First-principles data

r²SCAN gives PdGa4Al (I4/mcm) a density of states within about 0.4 eV of the Fermi level of 0.213 states/eV per atom.

r2SCAN+rVV10 gives O_i⁰ in PtPd14Cu (Amm2) (supercell size: 48 atoms) a density of states within about 0.4 eV of the Fermi level of 1.500 states/eV per atom.

r²SCAN predicts that Lu_Y (next to 2 Sb, 1 Sn and 3 Te) in Y8SnSb3Te4 (R-3m) (x_Lu = 12.5%) has a density of states within about 0.4 eV of the Fermi level of 0.344 states/eV per atom.

rev-vdW-DF2 gives ordered Ca4LaY3Te7.5S0.5 (Cm) a density of states within about 0.4 eV of the Fermi level of 0.425 states/eV per atom.